Calculated properties

Compound & Symmetry & Theory & Result \\
\hline
monoclinic Cd$_{24}$Be$_{7}$SnO$_{32}$ & Cm & HSE06 & net magnetic moment 0.0 μB/atom \\
ullmannite-type PdSbTe & - & r2SCAN+rVV10 & formation energy -0.4 eV/atom \\
tetragonal ordered In$_{0.5}$Al$_{0.5}$Se & I4/mcm & r2SCAN+rVV10 & formation energy -0.8 eV/atom \\
Mn2RhTe6 & C2/m & r2SCAN+rVV10 & barrier to sliding 5.61 meV/Å²; barrier to sliding, at the harder gap if there are two 5.61 meV/Å² \\